Simulation summary

perturbation theory (r2SCAN) predicts that BiSb3Te6 in R-3m (temperature: 600, bands: hse06, carriers: holes, doping: 19) has an ε∞ used in AMSET of 33.2.
perturbation theory (r2SCAN) predicts that Nb2 Si1 Te4 in P21/c, #14 (temperature: 600, bands: hse06, carriers: holes, doping: 19) has an ε∞ used in AMSET of 16.8.